CuW (P4/mmm, #123), with the lattice vectors of WIr by r2SCAN+rVV10 → D(E) averaged from about 0.2 eV below to about 0.2 eV above EF 0.674 states/eV per atom, avg. Fermi velocity vF 5.023 10⁵ m/s, free-carrier plasma energy averaged over all directions 6.303 eV, Drude plasma frequency for light polarized in the basal plane 6.920 eV, free-carrier plasma energy in the c direction 4.839 eV, ⟨ρλ⟩ (orientational average) 8.334 10⁻¹⁶ Ω m²
epsilon-Hf3N2 by DFT (LDA) → D(E) averaged from about 0.2 eV below to about 0.2 eV above EF 0.387 states/eV per atom
Zr4SiC2S (P-6m2, #187) by DFT (r2SCAN) → D(E) averaged from about 0.2 eV below to about 0.2 eV above EF 0.359 states/eV per atom
TiWTa2C4 (Cmmm, #65) by DFT (r2SCAN) → D(E) averaged from about 0.2 eV below to about 0.2 eV above EF 0.297 states/eV per atom